Calculated properties

According to PBEsol on HSE06 geometries, a $\mathrm{Ca_{Al}}$ center in α-aluminum oxide (R$\bar{3}$c, rhombohedral) (charge 0, spin 1/2, about C1 symmetry, nucleus: O with 4 Al at 1.84 to 1.98 Å, 4.92 Å from the atom with the most spin) has a ¹⁷O Fermi contact term of -1.95 MHz, a uniaxial hyperfine constant b of the oxygen-17 nucleus (A∥ = a + 2b) of -4.94 MHz, an oxygen-17 quadrupole coupling constant (QCC) of 1.92 MHz and an integrated spin magnetization in the atom's Voronoi volume of 0.030 electrons.
At the r2SCAN on HSE06 geometries level, the $\mathrm{Mg_{Hf}}$-$\mathrm{W_{Hf}}$ associate in baddeleyite-type hafnia (charge +1, spin 1/2, about C1 symmetry, nucleus: O with 3 Hf at 2.03 to 2.14 Å, 2.79 Å from the atom with the most spin) (remark: this charge is never the stable one; in a test radical the isotropic part was over 25% off the all-electron value) shows a ¹⁷O Fermi contact term of -9.73 MHz and a uniaxial hyperfine constant b of the oxygen-17 nucleus (A∥ = a + 2b) of -8.81 MHz.
According to DD-PBE0 on HSE06 geometries, the $\mathrm{N_{O}}$-$\mathrm{Si_{Zr}}$ associate in monoclinic zirconium dioxide (P2$_1$/c, monoclinic) (charge +2, spin 1/2, on the O site with 3 Zr at a mean 2.09 Å, about C1 symmetry, nucleus: O with 1 N at 1.36 Å and 2 Zr at 2.08 to 2.20 Å, 1.36 Å from the atom with the most spin) has a ¹⁷O Fermi contact term of -17.0 MHz, a uniaxial hyperfine constant b of the oxygen-17 nucleus (A∥ = a + 2b) of -31.9 MHz, an oxygen-17 quadrupole coupling constant (QCC) of -10.6 MHz and an integrated spin magnetization in the atom's Voronoi volume of 0.178 electrons.